* Ta2Ru4CoNi (P4/mmm), -1% uniaxial strain along [001]: r2SCAN (remark: doubtful) strain-induced change in total energy 0.773 meV atom⁻¹